Simulation summary

single Nb adatom on hydroxylated monoclinic HfO2(-111), with 2.3 terminal OH and 2.3 bridging OH per nm², no chemical reaction with the support
functional: HSE06+D3(BJ)//r2SCAN+rVV10
remark: the same calculation in r2SCAN+rVV10 missed its lab check
−E_ads, relative to the free atom (positive for stable adsorption): 2.80 eV

a single Nb adatom on hydroxylated α-Al2O3(0001), with 15.3 bridging OH per nm², unreacted with the surface
functional: HSE06+D3(BJ)//r2SCAN+rVV10
remark: the same calculation in r2SCAN+rVV10 missed its lab check; rests on an intact structure that is metastable against reacting with the surface
−E_ads, relative to the free atom (positive for stable adsorption): 1.56 eV

single Nb atom adsorbed on the pristine β-Si3N4(0001) surface, no chemical reaction with the support
functional: rev-vdW-DF2
remark: the same calculation in r2SCAN+rVV10 missed its lab check; rests on an intact structure that is metastable against reacting with the surface; the program warned about an electronic state; the surface is metastable, as it has a lower form
−E_ads, relative to the free atom (positive for stable adsorption): 7.42 eV